HSE06+D3(BJ) predicts that a sheet of Ti2Sn3S6Se4 in C2/m (1 layer) has a density of states within about 0.2 eV of the Fermi level of 0.138 states/eV per atom.
rVV10 predicts that a neutral tantalum vacancy defect (VTa) in Pt1 S2 Se2 Ta1 in #156 (24-atom supercell, referenced to the pure elements) has a defect formation energy of 2.78 eV.
PBEsol gives the (110) surface of Al2 Co1 Ta1 in #123 (film 6.0 angstroms in thickness) a net moment of 0.15 μB per atom.
HSE06+D3(BJ) gives a 2D form of Pt1 S4 Se2 Ta2 in #12 (number of layers: 1) (remark: doubtful) a work function of 5.33 eV.
PET-OMat-S (machine-learned potential) predicts that Co1 Pt5 in #189 has an energy of formation of 0.01 eV per atom.
LAK predicts that B1 Ga4 In1 P6 in #8 (remark: doubtful: it includes the strain energy of another functional's geometry) has an energy of formation of -0.36 eV per atom.
r2SCAN gives a substitutional zinc impurity at the copper site (ZnCu) in Au1 Cu1 Pt2 in #194 (25% Zn doping) a lattice constant a of 2.782 Å, a lattice constant c of 18.04 Å, a mean distance from the doped site to its 12 nearest neighbours of 2.693 Å and a change in volume per atom of 0.627 %.
PET-OMAD-S (machine-learned potential) gives the (11-20) surface of barium nitride hydride in #164 (film 9.6 angstroms in thickness) a surface energy of 0.51 J/m².
HSE06 gives Ca2 In3 Rh1 in #194 (remark: doubtful: it includes the strain energy of another functional's geometry) an energy of formation of -0.56 eV per atom.
r²SCAN+D3(BJ) predicts that a sheet of InGa2Te3 in Cm (2 layers) has a cleavage energy of 0.27 J/m².
LDA gives Al2 S2 Se1 in #12 a mean electron mass of 0.63 electron masses.
WC gives Sb substituting for Se (6-fold site) in Rb2BaSn2Se4 in C2/m (1 in 12) a calculated widest gap near the Fermi level of 0.500 eV and a calculated gap between filled and empty levels of 0.000 eV.
HSE06 gives a substitutional fluorine impurity at the oxygen site (FO) (site 1 of 3) in gamma-trititanium pentoxide in #15 (sublattice concentration 1/20) (remark: doubtful: the average over energy may be far from the value at the Fermi level itself, and can even change the other way) a density of states within about 0.4 eV of the Fermi level of 0.285 states/eV per atom.
SevenNet-0 (machine-learned potential) gives the (11-20) surface of Al1 C2 Ta2 Zr3 in #156 (film 6.3 angstroms in thickness) a surface energy of 2.04 J/m².
SevenNet-l3i5 (machine-learned potential) gives the (010) surface of C3 Ti2 Zr2 in #12 (film 6.5 angstroms in thickness) a surface energy of 2.56 J/m².
PET-OMat-S+D3(BJ) (machine-learned potential) gives a neutral B interstitial in Fe3Sn7 in Im-3m (40-atom cell, Fe-rich) a defect formation energy of 2.28 eV.